* cyclo[C(C)CHCHCHCH]* on Si-terminated HfSi(210) (b < c < a setting): rev-vdW-DF2 shortest bond from adsorbate C to surface Si 1.89 Å, shortest bond from adsorbate C to surface Hf 2.17 Å, longest C-C bond length within the adsorbate 1.46 Å
* cyclo[CH2CH2CH2CH2CH] adsorbed on Si/Ti-terminated C54-TiSi2(131) (axes a < b < c): rev-vdW-DF2 shortest bond from adsorbate C to surface Si 1.97 Å, shortest bond from adsorbate H to surface Ti 2.04 Å, longest C-C bond length within the adsorbate 1.55 Å